Calculations on P21/c Hf₀.₅Zr₀.₅O₂ with 12.5% of the cations replaced by Al, charge-balanced by O vacancies at 3.12% site concentration (zero external stress, random alloy modelled by one Hf₁₄Zr₁₄Al₄O₆₂ SQS) with r2SCAN+rVV10 (remark: not checked against measurements) yield a calculated bandgap energy (counting any defect levels) of 4.25 eV.

With r2SCAN-D4//ωB97X-D3(BJ), we obtain for the gas-phase dissociation S(OH)2 → S(OH) + OH (remark: not checked against measurements) a bond dissociation energy at 0 K of 3.03 eV.

Calculations on the reaction N-H* + Hf(NEtMe)4 → N-Hf(NEtMe)3* + HNEtMe (Hf(NEtMe)4 = tetrakis(ethylmethylamido)hafnium) at a full inhibitor layer of butanal (bound by butanal → C4H8O*; 0.9 per nm²) on amorphous Si₃N₄, surface groups: 4.3 NH₂/nm² + 4.3 NH/nm² (in-plane cell area 1.16 nm²) with r2SCAN+rVV10 (remark: one patch of a glass that a learned potential made; the slab has a lower form) yield an atoms-in-molecules (AIM) charge of the reacting H atom at the transition state of 0.48 e and an atoms-in-molecules (AIM) charge of the reacting Hf atom at the transition state of 2.44 e.

With HSE06, we obtain for V_O near the a-Al₂O₃/a-InGa₃Zn₂O₈ interface (2.6 Å into the amorphous InGa3Zn2O8 from interface 1, total charge +2, reaction: H in the O vacancy + H on a nearby anion → the vacancy + H2) (remark: one path at one site in one model; may include a change elsewhere in the stack; not checked against measurements) a forward energy barrier of 0.85 eV, an Ea,rev of 0.15 eV and a reaction energy of 0.69 eV.